{"compound": "ScPb3Se4", "space_group": "Pm-3m", "method": "PET-OMAD-S (machine-learned potential)", "remark": "doubtful: the cell and its end members may not have kept one structure", "mixing energy relative to ScSe and PbSe in the Fm-3m structure [meV/atom]": 121.2}
{"compound": "ScPbSe2", "space_group": "P4/mmm", "method": "revPBE", "remark": "doubtful: it includes the strain energy of another functional's geometry", "mixing energy relative to ScSe and PbSe in the Fm-3m structure [meV/atom]": 207.2}